## orthorhombic NbV(010) slab (space group Cmmm, No. 65), 13.9 Å thick film
DFT (PBE) results
electronic DOS in a window of about ±0.2 eV centered on the Fermi energy: 1.445 states/eV per atom

## CoCrSi2 (space group P21)
DFT (PBEsol) results
electronic DOS in a window of about ±0.2 eV centered on the Fermi energy: 0.796 states/eV per atom
spin polarization ratio near the Fermi energy: -9.96 %
maximum atom-resolved spin moment: 0.330 μ_B